{"formula": "SnCuPd2", "sg": "#139", "case": "(010) plane strained biaxially by -1.5%", "xc": "TM", "calculated E_gap [eV]": 0.0}
{"formula": "Ag4NaCl5", "sg": "#139", "xc": "GFN1-xTB (tight binding)", "calculated E_gap [eV]": 2.1}
{"formula": "NbInTlNaTe4", "sg": "#23", "xc": "DFT (LDA)", "calculated E_gap [eV]": 1.0}
{"formula": "Al2Co3Zn", "sg": "#123", "xc": "DFT-HSE06", "calculated E_gap [eV]": 0.0}
{"formula": "In3Ga2P5", "sg": "R3m", "xc": "SG4", "calculated E_gap [eV]": 0.6}
{"formula": "Au3Cs3P2", "sg": "#166", "case": "+2.25% uniaxial strain parallel to [11-20]", "xc": "DFT-HSE06", "calculated E_gap [eV]": 1.7}
{"formula": "WNbSe3Te", "sg": "#156", "xc": "BEEF-vdW", "calculated E_gap [eV]": 0.0}
{"formula": "ZrCdCu2S2Se2", "sg": "#42", "xc": "DFT-PBEsol", "calculated E_gap [eV]": 0.9}
{"formula": "Sc4Ru3Ir", "sg": "Im-3m", "xc": "DFT-PBEsol", "calculated E_gap [eV]": 0.0}
{"formula": "ZrNbSiC", "sg": "P-6m2", "xc": "r2SCAN+SOC", "calculated E_gap [eV]": 0.0}
{"formula": "LuFrS2", "sg": "#194", "xc": "DFT-HSE06", "calculated E_gap [eV]": 3.0}
{"formula": "ZnPt2Ba2", "sg": "#71", "xc": "r2SCAN+D3(BJ)-ATM", "calculated E_gap [eV]": 0.0}
{"formula": "NiCuW2", "sg": "#25", "xc": "DFT-HSE06", "calculated E_gap [eV]": 0.0}
{"formula": "Ag2Pd2Al3", "sg": "Imm2", "xc": "DFT-HSE06", "remark": "doubtful: it relaxed to a cell whose proportions differ from the given one's by over 8%", "calculated E_gap [eV]": 0.0}
{"formula": "AuSr2P", "sg": "#160", "xc": "evGW0@r2SCAN", "calculated E_gap [eV]": 1.0}
{"formula": "zinc blende BeS", "case": "(001) plane strained biaxially by +1.5%", "lab value": "unstrained BeS (F-43m): band gap 5.5 eV", "xc": "DFT-r2SCAN", "calculated E_gap [eV]": 3.4}
{"formula": "Ga2CuAgO4", "sg": "#187", "xc": "r2SCAN-L", "calculated E_gap [eV]": 0.4}
{"formula": "ilmenite-type ZnTiO3", "sg": "R-3", "lab value": "band gap 3.1 eV", "xc": "DFT-HSE06", "calculated E_gap [eV]": 4.9}
{"formula": "H2InI3Br2", "sg": "#1", "xc": "HSE06+D3(BJ)", "calculated E_gap [eV]": 3.4}
{"formula": "LaBaTeS", "sg": "#12", "xc": "DFT-PBEsol", "calculated E_gap [eV]": 0.0}
{"formula": "Li3BrICl", "sg": "#9", "case": "(100) plane strained biaxially by +0.75%", "xc": "GW (G0W0@r2SCAN)", "calculated E_gap [eV]": 7.0}
{"formula": "TaSc2LiO6", "sg": "#146", "xc": "r2SCAN+D3(BJ)", "calculated E_gap [eV]": 4.7}
{"formula": "Cu2Pt2AsPS4", "sg": "#8", "case": "under an applied pressure of 4 GPa", "xc": "HISS+SOC", "calculated E_gap [eV]": 1.1}
{"formula": "CuCo4Zr5", "sg": "#123", "xc": "DFT-r2SCAN", "calculated E_gap [eV]": 0.0}
{"formula": "CuLa2LiO2Se2", "sg": "#115", "xc": "DFT-r2SCAN", "calculated E_gap [eV]": 2.3}
{"formula": "ZrNiF6", "sg": "#166", "case": "fixed PdZrF6 cell", "xc": "PBEsol+DMFT", "calculated E_gap [eV]": 6.4}
{"formula": "RbBrF6", "sg": "#166", "case": "(10-10) plane strained biaxially by -1.5%", "xc": "TPSSh", "calculated E_gap [eV]": 4.9}
{"formula": "ZnCs2F5", "sg": "#123", "case": "+2% (001) biaxial strain, out-of-plane dimension fixed", "xc": "DFT-PBEsol", "calculated E_gap [eV]": 0.0}
{"formula": "PdPtHf4", "sg": "#123", "case": "-2.4% uniaxial strain parallel to [001]", "xc": "r2SCAN+SOC", "calculated E_gap [eV]": 0.0}
{"formula": "Zn2P2Se5S", "sg": "#1", "xc": "evGW0@PBEsol", "calculated E_gap [eV]": 2.5}
{"formula": "TaSrP2O8", "sg": "#12", "case": "(001) plane strained biaxially by -1%", "xc": "DFT-HSE06", "calculated E_gap [eV]": 0.0}
{"formula": "InZnPdZr", "sg": "#44", "xc": "WC", "calculated E_gap [eV]": 0.0}